Computed values

Q: What does DFT-PBEsol give for vacancy-ordered double perovskite cesium tin(IV) iodide ((001) biaxial strain, ε = -2%)?
A: The calculated density is 5.019 g/cm^3, the mean NN distance is 3.120 Å, the shortest Cs–neighbor distance in the first coordination shell is 4.005 Å, the longest Cs bond length in the first coordination shell is 4.093 Å and the out-of-plane strain normal to (001) is 2.314 %.